PET-MAD-S 1.6 (machine-learned potential) predicts that Fr2LuAgI6 (Fm-3m) has an energy of formation of -1.5 eV/atom.

r2SCAN meta-GGA gives RhCuTe4 (P2/m) (remark: without LO-TO splitting) a top optical phonon of 225 cm-1.

DFT-LDA gives Ta2VMo3 (P4/mmm) (remark: doubtful: it includes the strain energy of another functional's geometry) an energy of formation of -0.1 eV/atom.

SevenNet-l3i5 (machine-learned potential) gives SrMgZnAl2 (Imm2) a bulk modulus of 43 GPa.

r2SCAN meta-GGA predicts that Zn2Sb2O7 (C2/m) has a static permittivity of 10.

HSE06 hybrid DFT gives K2CaPbO4 (P2/m) (remark: doubtful: the k-points may have missed a band edge, or a crossing of bands) a theoretical band gap of 2.7 eV.

rVV10 predicts that Ga4Te3Se (Pm) has a lowest optical phonon at the zone centre (negative if imaginary) of 45.44 cm⁻¹.

PBEsol+D4+SOC gives Ra2SeF2 (I4/mmm) a mean electron mass of 0.24 m_e.

DFT (PBEsol) gives CaAg2GeS4 (I222) (ε_[100] = +0.75%, uniaxial) a lowest optical phonon at the zone centre (negative if imaginary) of 48.83 cm⁻¹.

r2SCAN meta-GGA gives Ru4RhAl5 (P4/m) a density of states within about 0.2 eV of the Fermi level of 0.658 states/eV per atom.

GFN1-xTB (tight binding) predicts that ZrPt2SSe5 (P3m1) (ε_[0001] = +2.25%, uniaxial) (remark: doubtful: it relaxed to a cell whose proportions differ from the given one's by over 8%) has a volume of 20 Å³/atom.

r2SCAN meta-GGA predicts that ordered PtTe0.5S0.5Se (C2/m) (remark: doubtful: it includes the strain energy of another functional's geometry) has an energy of formation of -0.4 eV/atom.